Calculated properties

PBEsol ΔSCF on r2SCAN geometries run on Ge, substitutional yttrium impurity (Y_Ge), at the measured lattice, charge +1, atom: Ge with 3 Ge at 2.40 to 2.63 Å and 1 Y at 2.69 Å, 2.6 Å from the defect (remark: such values missed their lab check; one k-point can split like atoms by about 0.3 eV; less sure, as charge may have moved towards the hole) finished: Ge 2p core-level binding energy shift from the defect-free crystal = -0.39 eV
ωB97M(2)//PBE0-D3(BJ) run on the gas-phase reaction FeCp(SiH3)(CO)2 → FeCp(SiH3)(CO) + CO (remark: this method missed its lab check; far from the other functionals; a ground state's spin is unsure) finished: bond dissociation enthalpy at 298 K = 352.9 kJ/mol
r2SCAN-D4//ωB97X-D3(BJ) run on the gas-phase ion-pair formation e⁻ + Hnacnac → CH3NC(CH3)CHC(CH3)NH⁺ (rearranged) + CH3⁻ + e⁻, parent molecule: N,N'-dimethyl-2,4-pentanediimine (enamine) (remark: not checked against measurements) finished: thermochemical onset at 0 K = 7.79 eV
PBEsol on r2SCAN geometries run on V2N (P-31m, trigonal), vacancy-mediated aluminum diffusion, V-site substitutional–vacancy pair, vacancy also on the V site (remark: the same calculation in r2SCAN missed its lab check) finished: Q at fixed vacancy concentration = 2.58 eV
r2SCAN+rVV10 run on 4H-SiC(0001), with one H on each top Si atom, after adsorbing 12.2 O per nm², 0.98 nm² cell (remark: a rebuilt layer, which a real surface needn't reach; on the hexagonally stacked one of this polytype's two terraces; this method missed its lab check on level shifts) finished: E_HOMO of the slab's top half (vs. vacuum level) = -4.36 eV, local LUMO energy in the slab's upper half (vacuum level as zero) = -1.49 eV
rev-vdW-DF2//r2SCAN+rVV10 run on AlMe2Cl adsorbed on amorphous Al2O3 with 7.2 OH per nm², molecularly adsorbed at 0.90 per nm² (remark: not checked against measurements; one small patch, and a learned potential made the glass; counts from the monomer, though the vapour can be largely dimers; the surface is metastable, as it has a lower form; a bond of the surface opens) finished: binding energy to the surface (negative if bound) = -1.94 eV
ωB97M-V//ωB97X-D3(BJ) run on oxidative addition Co(CO)2(NO)(g) + CH3CH2I(g) → Co(C2H5)I(CO)2(NO)(g) (remark: this method missed its lab check on activation energies; spin-contaminated; backside and radical paths weren't searched) finished: activation enthalpy at 298 K relative to the separated reactants on the singlet surface = 72.1 kJ/mol
transition-state theory on ωB97M(2)//PBE0-D3(BJ) run on the gas-phase reaction Si(OMe)4 + HF → SiF(OMe)3 + MeOH (remark: not checked against measurements; the barrier from the reactants' complex may be much higher) finished: log10 of the pseudo-first-order rate constant in s⁻¹ at 100 Pa of co-reactant and 200 °C = -4.0, log10 of the pseudo-first-order rate constant in s⁻¹ at 100 Pa of co-reactant and 300 °C = -2.8, log10 of the pseudo-first-order rate constant in s⁻¹ at 100 Pa of co-reactant and 400 °C = -2.0
ωB97X-D3(BJ) run on gaseous HfO2⁺, doublet, cation of: hafnium dioxide finished: Hirshfeld partial charge on hafnium = 1.50 e, algebraically smallest Hirshfeld charge of an individual oxygen atom = -0.34 e, highest q_Hirshfeld among the O atoms = -0.16 e, Hf Hirshfeld spin population = -0.04, lowest Hirshfeld spin population on a single O atom = 0.17, highest Hirshfeld spin population among the oxygen atoms = 0.88
r2SCAN+rVV10//rev-vdW-DF2 run on the reaction CH3NH* → CH3* + NH* on Si-terminated tetragonal MoSi2(112) (remark: not checked against measurements) finished: energy change of the surface reaction, each species adsorbed on its own = -0.92 eV
r2SCAN-D4//ωB97X-D3(BJ) run on dissociative electron ionisation of isolated IrS3 to IrS2⁺ + S + 2e⁻ (cation rearranged) (remark: not checked against measurements; a ground state's spin is unsure) finished: thermochemical onset at 0 K = 13.42 eV
r2SCAN+rVV10 run on clean Si(001)-2×1, band of the Si-Si stretch of SiH3 bonded to Si (one mode per cell) at the reacting site after the step Si2H6(g) → Si2H5* + H* (at the two atoms of one dimer (bare Si and bare C)), 2.4 nm² cell (remark: the product may have lower forms) finished: harmonic frequency = 423 cm⁻¹
r2SCAN + T-matrix and Boltzmann transport run on AlN, substitutional gadolinium on the aluminum site (Gd_Al), uncharged defects at 1E20/cm3, mean over crystal directions (remark: this method missed its lab check) finished: phonon thermal conductivity at 200 K = 142 W/(m·K), phonon thermal conductivity at 400 K = 93.8 W/(m·K), phonon thermal conductivity at 600 K = 69.8 W/(m·K)
DFT-r2SCAN run on amorphous InGaZnO_x (In/Ga/Zn molar ratio 4/2/3), O atom (bonded to 3 In and 1 Zn; 3.06 Å from the defect) at an O vacancy holding one H (charge -1; as H on metal; the missing O was bonded to 2 In and 2 Ga; nearest metals In at 1.5 Å, Zn at 1.7 Å, In at 2.3 Å, Ga at 2.8 Å and Ga at 3.7 Å) (remark: not checked against measurements; a learned potential made the glass; metals trap two of the electrons, and in HSE06 such forms are almost never as stable as charge +1; without the cell's charged background, about 0.2 eV higher per unit of positive charge; with the core hole its sign may differ) finished: O 1s XPS binding energy shift (initial-state approximation) referenced to the mean of all O sites in the defect-free film = 0.05 eV, initial-state contribution to the O 1s binding energy shift, referenced to the same atom with no defect present = 0.09 eV
ωB97M-V//ωB97X-D3(BJ) run on dissociation of gaseous BaI into Ba and I atoms (remark: not checked against measurements; the neutral has a lower form) finished: energy required to break the bond at T = 0 K = 3.05 eV
r2SCAN+rVV10 run on single Cr atom on freestanding pristine monolayer 1T-PtSe2, at its final position after adsorption (remark: this method missed its lab check) finished: vertical distance from the sheet midplane = 2.70 Å